First-principles data

Within DFT-PBEsol, the (0001) surface of W3Re in R-3m (4.5 Å film) is found to have a theoretical band gap of 0.0 eV. Measurements on bulk W3Re (A15, Pm-3n) find a band gap of 0 eV (a metal, no gap). InC in P63/mmc was studied in revPBE+D3(BJ), where its theoretical band gap equals 0.0 eV.